Simulation summary

* ordered In0.5Al0.5P (space group Cm, #8), (010) face, 4.0 Å slab: PBE+D3(BJ) (remark: doubtful: it includes the strain energy of another functional's geometry) surface energy per unit area 0.8 J m⁻²
* MgZnO2 (space group P3m1), (11-20) surface, 9.9 Å film: BLYP (remark: doubtful: it includes the strain energy of another functional's geometry) surface energy per unit area 1.0 J m⁻²